Simulation summary

At the HSE06 ΔSCF on r2SCAN geometries level, an In atom (with a share of the trapped electrons; neighbours O at 2.15, 2.18, 2.20 and 2.47 Å; nearest metal Ga at 2.70 Å; 2.86 Å from the defect) at interstitial H (charge -1; as a hydroxyl; nearest metals Ga at 2.3 Å, Ga at 2.5 Å, In at 2.6 Å, Ga at 2.6 Å and In at 2.9 Å) in amorphous oxide of In and Ga in the atomic ratio 1:1 (remark: not checked against measurements; a learned potential made the glass; metals trap two of the electrons, and in HSE06 such forms are almost never as stable as charge +1; includes a lasting rearrangement of the glass; without the cell's charged background, about 0.2 eV higher per unit of positive charge) shows a ΔBE(In 3d) relative to the In mean in the defect-free film of -0.11 eV.
At the HSE06 ΔSCF on r2SCAN geometries level, an In atom (neighbours O at 2.10, 2.10, 2.31, 2.32 and 2.48 Å; H at 1.85 Å; nearest metal In at 3.25 Å; 1.85 Å from the defect) at an O vacancy holding one H (charge +1; as H on metal; the missing O was bonded to 4 In; nearest metals In at 2.3 Å, In at 2.4 Å, In at 2.5 Å, In at 2.5 Å and In at 3.0 Å) in amorphous In2O3 (a-In2O3) (remark: not checked against measurements; a learned potential made the glass; without the cell's charged background, about 0.2 eV higher per unit of positive charge) shows a ΔBE(In 3d) relative to the In mean in the defect-free film of 0.09 eV.